First-principles data

[MACE-MPA-0 (machine-learned potential)] Ba3S6Ti2 (I4/mmm, tetragonal), -0.5% equibiaxial strain in (001): softest optical mode frequency at q = 0 (negative if unstable) = 43.51 cm^-1